Computed values

- rock-salt YSe [Fm-3m], at 4.5 GPa: GGA-PBEsol density of states N(E) averaged over approximately EF ± 0.2 eV 0.462 states/eV per atom, avg. Fermi velocity vF 8.936 10⁵ m/s
- Ti3Pd2PtIn3 [P-62m]: GGA-PBEsol density of states N(E) averaged over approximately EF ± 0.2 eV 0.690 states/eV per atom, spin polarization ratio near the Fermi energy -12.75 %, max. atomic spin moment ms 0.313 μB
- ZrSe3 (zirconium triselenide) [Cmcm, orthorhombic], -3% (010) biaxial strain: r2SCAN+D3(BJ) density of states N(E) averaged over approximately EF ± 0.2 eV 0.059 states/eV per atom, strain energy per atom 19.49 meV/atom, mean in-plane stress σ∥ (positive = tensile) -4.274 GPa
- HfTiV2N4 [Pmm2, orthorhombic], +1.6% strain along [001], no Poisson relaxation: GGA-PBEsol density of states N(E) averaged over approximately EF ± 0.2 eV 0.619 states/eV per atom, strain energy per atom 3.747 meV/atom, uniaxial normal stress (compression negative) 7.953 GPa
- Hf3TaP4 [P3m1, trigonal]: BEEF-vdW density of states N(E) averaged over approximately EF ± 0.2 eV 0.329 states/eV per atom
- FeIr8 [I4/mmm, tetragonal], +3% biaxial strain parallel to (001), zero out-of-plane strain: GGA-PBEsol density of states N(E) averaged over approximately EF ± 0.2 eV 1.021 states/eV per atom, spin polarization ratio near the Fermi energy 12.68 %, max. atomic spin moment ms 2.479 μB, strain energy per atom 57.53 meV/atom, mean in-plane stress σ∥ (positive = tensile) 20.56 GPa
- ZnNi5 [Cmmm, orthorhombic], uniaxially strained by -1.5% along [100]: r²SCAN density of states N(E) averaged over approximately EF ± 0.2 eV 0.936 states/eV per atom, spin polarization ratio near the Fermi energy -60.41 %, max. atomic spin moment ms 0.553 μB
- SrEu4Mg [P4/mmm], on the lattice of SrCa4Mg: r²SCAN (remark: doubtful: the average over energy may be far from the value at the Fermi level itself, and can even change the other way) density of states N(E) averaged over approximately EF ± 0.2 eV 1.398 states/eV per atom, spin polarization ratio near the Fermi energy 44.51 %